DFT results

Crystal & Symmetry & Theory & Result \\
\hline
Sc4Rh2Ag & R-3m & DFT-r2SCAN & minimum Sc–Rh interatomic distance 2.71 angstrom; minimum Sc–Ag interatomic distance 2.87 angstrom \\
NiPd14In intermetallic & Amm2 & DFT-r2SCAN & Js 0.22 T; spin polarisation P(EF) -67 % \\
Y6PtAs2Te3 & C2/m & r²SCAN+rVV10 & density of states at the Fermi level 0.44 per eV per atom \\
C12H12AgNO3S & P2_1 & r²SCAN+rVV10 & average partial charge on silver by Bader partitioning 0.70 e; average partial charge on carbon by Bader partitioning 0.04 e; average partial charge on oxygen by Bader partitioning -1.39 e; average partial charge on nitrogen by Bader partitioning -1.31 e; average partial charge on hydrogen by Bader partitioning 0.07 e; average partial charge on sulfur by Bader partitioning 3.37 e \\
Na2CoGeO4 & Pmn2_1 & r²SCAN+U & per-atom electron population of the occupied Co(3d) states 7.2; VBM-referenced center of mass of the occupied Co 3d partial DOS -2.62 eV; per-atom electron population of the occupied Ge(4s) states 0.5; VBM-referenced center of mass of the occupied Ge 4s partial DOS -7.43 eV; per-atom electron population of the occupied Ge(4p) states 1.0; VBM-referenced center of mass of the occupied Ge 4p partial DOS -4.54 eV \\
strontium silver oxide Sr3AgO4 & P4/mmm & DFT-r2SCAN & per-atom electron population of the occupied Ag(4d) states 9.6; occupied Ag 4d band centre relative to EF -3.23 eV; per-atom electron population of the occupied O(2p) states 5.2; occupied O 2p band centre relative to EF -1.75 eV \\
LaWFe11 & Imm2 & DFT-r2SCAN & lanthanum electric field gradient (Vzz) 9.28 ×10²¹ V/m²; La quadrupolar asymmetry parameter ηQ 0.26; La NQCC (absolute value) 46.2 MHz; highest La NQR frequency 9.84 MHz; tungsten electric field gradient (Vzz) 16.1 ×10²¹ V/m²; W quadrupolar asymmetry parameter ηQ 0.99 \\
lead yttrium copper telluride PbYCuTe3 & Cmcm & r²SCAN shifted to the HSE06 gap + spin-orbit coupling & calculated E_onset − Eg 0.65 eV; direct absorption edge (α = 10 μm⁻¹) 1.72 eV; direct-transition absorption coefficient α(589 nm) 30 per μm; theoretical maximum power conversion efficiency of a 0.5 μm thick solar cell from direct absorption 13.9 % \\